crystal & system & functional & remark & result \\
\hline
amorphous SiO2 with 4.1 OH per nm² & reaction Ru(tmm)(CO)3 → Ru(tmm)(CO)2* + CO (Ru(tmm)(CO)3 = tricarbonyl(trimethylenemethane)ruthenium) at a full inhibitor layer of (3-aminopropyl)triethoxysilane (bound by APTES + H* → SiC7H18NO2* + C2H6O; 1.4 per nm²), 1.45 nm² cell, gas at 10 Pa & transition-state theory on HSE06-D3(BJ)//r2SCAN+rVV10 & not checked against measurements; from a constrained structure, not a true saddle; one patch of a glass that a learned potential made; other bonds change too; the slab has a lower form; with estimated vibrations & log10 of the net rate per site in s⁻¹, ignoring competing reactions (150 °C) -21.9; log10 of the net rate per site in s⁻¹, ignoring competing reactions (250 °C) -18.0; log10 of the net rate per site in s⁻¹, ignoring competing reactions (350 °C) -15.4 \\
a-Si$_{3}$N$_{4}$ with 4.3 NH$_{2}$/nm² and 4.3 NH/nm² & reaction C6H4N3* + H* → benzotriazole at a full inhibitor layer of benzotriazole (bound by benzotriazole + NH2* → C6H4N3* + NH3; 3.4 per nm²), surface cell area 1.16 nm² & transition-state theory on HSE06-D3(BJ)//r2SCAN+rVV10 & r2SCAN+rVV10 missed its lab check on layers' densities and losses; its edge-sharing tetrahedra may be unusually reactive; one patch of a glass that a learned potential made; the loss may only thin the layer; the products lie above the transition state; the saddle may be that of another motion; the slab has a lower form & log10 of the net rate per site in s⁻¹, ignoring competing reactions (150 °C) -30.2; log10 of the net rate per site in s⁻¹, ignoring competing reactions (250 °C) -21.1; log10 of the net rate per site in s⁻¹, ignoring competing reactions (350 °C) -15.0; log10 of the net rate per site in s⁻¹, ignoring competing reactions (450 °C) -10.7 \\